- MgWO4 [P2/c, #13]: DFT (r2SCAN) mean Bader charge (Mg) 1.78 e, mean Bader charge (W) 3.14 e, mean Bader charge (O) -1.23 e
- BaLaPt2Zn2 [P-3m1]: DFT (r2SCAN) mean Bader charge (Ba) 1.27 e, mean Bader charge (La) 1.59 e, mean Bader charge (Pt) -1.45 e, mean Bader charge (Zn) 0.02 e
- C13H7ClF3NO2S [P-1]: r2SCAN+rVV10 mean Bader charge (F) -0.68 e
- CaIrZn [C2/m]: DFT (r2SCAN) mean Bader charge (Ca) 1.39 e, mean Bader charge (Ir) -1.39 e, mean Bader charge (Zn) 0.00 e
- Mg6Ag2Al [Immm, #71]: DFT (r2SCAN) mean Bader charge (Mg) 1.36 e, mean Bader charge (Ag) -2.76 e, mean Bader charge (Al) -2.64 e
- La3SI7 [P3m1, #156]: r2SCAN+rVV10 mean Bader charge (La) 1.89 e, mean Bader charge (S) -1.20 e, mean Bader charge (I) -0.64 e
- rock-salt ScAs [Fm-3m, #225]: DFT (r2SCAN) mean Bader charge (Sc) 1.68 e, mean Bader charge (As) -1.68 e
- Ti4Ir3 [P-1, #2]: DFT (r2SCAN) mean Bader charge (Ti) 1.33 e, mean Bader charge (Ir) -1.77 e
- Ba2Cd2As3 [C2/m, #12]: r2SCAN+rVV10 mean Bader charge (Ba) 1.32 e, mean Bader charge (Cd) 0.41 e, mean Bader charge (As) -1.16 e
- La2Au4ZnGa3 [P-4m2, #115]: DFT (r2SCAN) mean Bader charge (La) 1.66 e, mean Bader charge (Au) -1.12 e, mean Bader charge (Zn) 0.25 e, mean Bader charge (Ga) 0.30 e
- CoRhSe4 [P2_1/c, #14]: DFT (r2SCAN) mean Bader charge (Co) 0.60 e, mean Bader charge (Rh) 0.29 e, mean Bader charge (Se) -0.22 e
- CaPaUS6 [P-31c, #163]: r2SCAN+rVV10 mean Bader charge (Ca) 1.59 e, mean Bader charge (Pa) 2.37 e, mean Bader charge (U) 2.20 e, mean Bader charge (S) -1.03 e
- BaSe2 [C2/c, #15]: r2SCAN+rVV10 mean Bader charge (Ba) 1.46 e, mean Bader charge (Se) -0.73 e
- CaPb2P2 [P6_3/mmc, #194]: r2SCAN+rVV10 mean Bader charge (Ca) 1.44 e, mean Bader charge (Pb) 0.56 e, mean Bader charge (P) -1.28 e
- Ba4GaBi4 [P4_2/nmc, #137]: r2SCAN+rVV10 mean Bader charge (Ba) 1.28 e, mean Bader charge (Ga) 0.02 e, mean Bader charge (Bi) -1.28 e
- TlAg2SnCl8 [P-1, #2]: r2SCAN+rVV10 mean Bader charge (Tl) 0.97 e, mean Bader charge (Ag) 0.67 e, mean Bader charge (Sn) 2.11 e, mean Bader charge (Cl) -0.55 e
- Ag4In5 [C2/m, #12]: DFT (r2SCAN) mean Bader charge (Ag) -0.33 e, mean Bader charge (In) 0.27 e
- PuNi5 [P6/mmm, #191]: DFT (r2SCAN) mean Bader charge (Pu) 1.37 e, mean Bader charge (Ni) -0.27 e
- La5Ag3 [P4/mmm, #123]: DFT (r2SCAN) mean Bader charge (La) 0.84 e, mean Bader charge (Ag) -1.40 e
- ZrCu3Si2 [C2/m, #12]: DFT (r2SCAN) mean Bader charge (Zr) 1.60 e, mean Bader charge (Cu) -0.22 e, mean Bader charge (Si) -0.47 e
- Ag4Au3In [Immm]: DFT (r2SCAN) mean Bader charge (Ag) 0.12 e, mean Bader charge (Au) -0.42 e, mean Bader charge (In) 0.80 e
- ottemannite Sn2S3 [Pnma]: r2SCAN+rVV10 mean Bader charge (Sn) 1.38 e, mean Bader charge (S) -0.92 e
- ZrIr2Zn [P4/mmm]: DFT (r2SCAN) mean Bader charge (Zr) 1.80 e, mean Bader charge (Ir) -1.10 e, mean Bader charge (Zn) 0.40 e
- Zr4RhSi [P4/mcc, #124]: DFT (r2SCAN) mean Bader charge (Zr) 0.87 e, mean Bader charge (Rh) -1.76 e, mean Bader charge (Si) -1.71 e